compound & system & functional & remark & result \\
\hline
interstitial O near the SiO$_{2}$/Si$_{0.5}$Ge$_{0.5}$(001) interface, with the Si$_{0.5}$Ge$_{0.5}$ strained to Si & 0.8 Å into the Si$_{0.5}$Ge$_{0.5}$ from interface 2, 2 Si neighbours at charge 0, 2 Si at charge -2 & HSE06 hybrid DFT & one site in one model; one charge is only metastable; its rebonding leaves an atom further out short of a bond; not converged with the cell's size; its depth differs with its charge; this method missed its lab check & Fermi level above the amorphous SiO$_{2}$ VBM at which charge states 0 and -2 have equal formation energy 6.37 eV; thermodynamic transition level (0/-2), energy below the conduction band minimum of amorphous SiO$_{2}$ 1.10 eV \\
C interstitial near the SiO$_{2}$/4H-SiC(1$\bar{1}$00) interface & 1.0 Å from interface 1 on the a-SiO$_{2}$ side, q = +2: 1 C + 1 O neighbours, q = -2: 1 O neighbours & HSE06 hybrid DFT & one site in one model; one charge is only metastable; includes a wider rearrangement of the stack; its rebonding leaves an atom further out short of a bond; this method missed its lab check & Fermi level above the amorphous SiO$_{2}$ VBM at which charge states -1 and -2 have equal formation energy 5.64 eV; thermodynamic transition level (-1/-2), energy below the conduction band minimum of amorphous SiO$_{2}$ 1.83 eV \\
interstitial Zn near the interface of amorphous SiO2 on amorphous InGaZnO4 (model 2) & 0.7 Å into the amorphous SiO2 from interface 1, bonded to 4 O at charge +2, bonded to 4 O at charge 0 & HSE06 hybrid DFT & one site in one model; one charge is only metastable; includes a wider rearrangement of the stack; this method missed its lab check & Fermi level above the amorphous SiO$_{2}$ VBM at which charge states +2 and 0 have equal formation energy 4.12 eV; thermodynamic transition level (+2/0), energy below the conduction band minimum of amorphous SiO$_{2}$ 3.35 eV \\
interstitial O near SiO$_{2}$ on polar GaN faces & 6.2 Å into the amorphous SiO2 from interface 1, the Ga face, (0001), of GaN against SiO2, bonded to 1 O + 1 Si at charge +1, bonded to 1 Ga + 1 Si at charge -2 & HSE06 hybrid DFT & one site in one model; its depth differs with its charge; this method missed its lab check & Fermi level above the amorphous SiO$_{2}$ VBM at which charge states 0 and -1 have equal formation energy 2.35 eV; thermodynamic transition level (0/-1), energy below the conduction band minimum of amorphous SiO$_{2}$ 5.13 eV; (-1/-2) charge transition level above the VBM of GaN 2.63 eV; depth of the (-1/-2) level below the GaN conduction band minimum 0.58 eV; Fermi level above the amorphous SiO$_{2}$ VBM at which charge states -1 and -2 have equal formation energy 3.70 eV; thermodynamic transition level (-1/-2), energy below the conduction band minimum of amorphous SiO$_{2}$ 3.77 eV \\
N vacancy near the SiO$_{2}$/Al$_{0.25}$Ga$_{0.75}$N interface, polar faces of Al$_{0.25}$Ga$_{0.75}$N & 3.9 Å into the Al0.25Ga0.75N from interface 1, the metal face, (0001), of Al0.25Ga0.75N against SiO2, at a site bonded to 2 Al + 2 Ga & HSE06 hybrid DFT & one site in one model; includes a wider rearrangement of the stack; this method missed its lab check & Fermi level above the amorphous SiO$_{2}$ VBM at which charge states 0 and -1 have equal formation energy 4.34 eV; thermodynamic transition level (0/-1), energy below the conduction band minimum of amorphous SiO$_{2}$ 3.13 eV \\
silicon vacancy (V_Si) near the interface of SiO$_{2}$ with (001)-oriented Si$_{0.75}$Ge$_{0.25}$ coherently strained to silicon & depth in Si$_{0.75}$Ge$_{0.25}$ = 3.5 Å relative to interface 1, first-shell neighbours 1×Ge, 3×Si & HSE06 hybrid DFT & one site in one model; a nearby site is lower; a lower state of another sort isn't counted; includes a wider rearrangement of the stack; not converged with the cell's size; this method missed its lab check & Fermi level above the amorphous SiO$_{2}$ VBM at which charge states -1 and -2 have equal formation energy 4.48 eV; thermodynamic transition level (-1/-2), energy below the conduction band minimum of amorphous SiO$_{2}$ 2.99 eV \\